Computed values

triclinic C$_{12}$H$_{18}$ClIrO in P-1, no. 2; r2SCAN+rVV10; conduction-band effective mass 9.20 mₑ
Mg3(OH)2F4 in Pnnm; r2SCAN meta-GGA; electron DOS effective mass 0.50 mₑ; electron effective density of states (Nc) at room temperature 8.9e+18 per cm³; energy separation between the two lowest conduction bands 2.01 eV; effective mass of a hole (m*$_{h}$) 7.2 mₑ; hole DOS effective mass 11 mₑ; N$_{V}$ (300 K) 9.6e+20 per cm³
tetragonal MnSnF$_{4}$ in I4$_{1}$md, no. 109; r2SCAN+U shifted to the HSE06 gap; refractive index n (λ → ∞) 1.72; ion-clamped dielectric constant 2.97; refractive index n (λ = 589 nm) 1.77; zero-frequency electronic birefringence Δn(0) 0.019; birefringence Δn at 589 nm 0.011; Abbe coefficient 22
tetragonal TaNi$_{6}$In in P4/mmm, no. 123; r2SCAN meta-GGA; shear modulus of elasticity 99.9 GPa; Young's modulus of elasticity 258 GPa; negative ratio of transverse to axial strain 0.29; crystallographic density D$_{x}$ 11 g/cm^3; bulk modulus under hydrostatic loading 204 GPa; universal elastic anisotropy (A$_{U}$) 0.43